First-principles data

Within r2SCAN with HSE06's shift, amorphous Al0.68Ti0.22Si0.1O1.66 (remark: a learned potential made the glass) is found to have a calculated band gap energy by the Tauc method of 4.245 eV and an optical constant n at 633 nm of 1.835.
Within r2SCAN with HSE06's shift, amorphous aluminum boron zirconium oxynitride (Al0.64B0.21Zr0.15O1.266N0.206) (remark: a learned potential made the glass) is found to have a calculated band gap energy by the Tauc method of 4.667 eV and an optical constant n at 633 nm of 1.801.
Within r2SCAN with HSE06's shift, amorphous silicon calcium oxynitride (Si0.69Ca0.31O1.449N0.161) (remark: a learned potential made the glass) is found to have a calculated band gap energy by the Tauc method of 5.942 eV and an optical constant n at 633 nm of 1.631.
Within r2SCAN with HSE06's shift, amorphous Te0.66As0.22Se0.12 (remark: a learned potential made the glass; this method failed a lab check: Tauc gap, between like materials) is found to have a calculated band gap energy by the Tauc method of 0.544 eV.
amorphous Sb0.48Te0.37Si0.15 was studied in r2SCAN with HSE06's shift (remark: a learned potential made the glass; this method failed a lab check: Tauc gap, between like materials), where its calculated band gap energy by the Tauc method equals 0.517 eV.
amorphous hafnium yttrium aluminum oxynitride (Hf0.43Y0.36Al0.21O0.805N0.607) was studied in r2SCAN with HSE06's shift (remark: a learned potential made the glass), where its calculated band gap energy by the Tauc method equals 3.533 eV and its optical constant n at 633 nm equals 2.272.
amorphous Hf68Al19Si13 oxide was studied in r2SCAN with HSE06's shift (remark: a learned potential made the glass), where its calculated band gap energy by the Tauc method equals 5.791 eV and its optical constant n at 633 nm equals 1.940.
Within r2SCAN with HSE06's shift, amorphous Al0.44Y0.23Hf0.19Ti0.14O1.67 (remark: a learned potential made the glass) is found to have a calculated band gap energy by the Tauc method of 4.317 eV and an optical constant n at 633 nm of 1.942.
amorphous Zr0.67Y0.33O1.83 was studied in r2SCAN with HSE06's shift (remark: a learned potential made the glass), where its calculated band gap energy by the Tauc method equals 5.146 eV and its optical constant n at 633 nm equals 2.115.
Within r2SCAN with HSE06's shift, amorphous Hf0.67Ti0.23Nb0.1O2.05 (remark: a learned potential made the glass) is found to have a calculated band gap energy by the Tauc method of 4.241 eV and an optical constant n at 633 nm of 2.168.
Within r2SCAN with HSE06's shift, glassy 83SiO2-17P2O5 (mol%) (remark: a learned potential made the glass) is found to have a calculated band gap energy by the Tauc method of 7.476 eV and an optical constant n at 633 nm of 1.493.
Within r2SCAN with HSE06's shift, amorphous Se0.76Ge0.24 (remark: a learned potential made the glass; this method failed a lab check: Tauc gap, between like materials) is found to have a calculated band gap energy by the Tauc method of 1.878 eV.